First-principles data

Calculations on a (112̄0) slab of Ti₄InC₂Sb [P6̄m2] (6.4-Å-thick slab) with DFT (LDA) (remark: doubtful: it includes the strain energy of another functional's geometry) yield a γ_surf of 2.20 J/m^2.

With r2SCAN+SOC, we obtain for aluminum replacing silicon (next to 3 Co, 1 Ni and 1 Si) in HfCoNiSi₂ [C2/m] (1/12 substitution) an electronic DOS in a window of about ±0.4 eV centered on the Fermi energy of 0.589 states/eV per atom.

Calculations on rutile-type IrO₂ with vdW-DF-cx (remark: doubtful: it includes the strain energy of another functional's geometry) yield a ΔH_f of -0.90 eV atom⁻¹. As measured, it has a formation enthalpy of -240.16 kJ/mol (298 K).

Calculations on chlorine replacing sulfur (site 1 of 3) in NbSnS₃Se [P3m1] (with 8.33% chlorine) with PBE+D3(BJ) (remark: doubtful) yield an electronic DOS in a window of about ±0.4 eV centered on the Fermi energy of 0.359 states/eV per atom.